Computed values

According to PBEsol+D3(BJ), Ca6MgCd3InGa [I4mm] (remark: doubtful: it includes the strain energy of another functional's geometry) has a ΔH_mix relative to Ca6MgCd3Ga2 (I4mm) and Ca6MgCd3In2 (I4mm) of 5.553 meV/atom.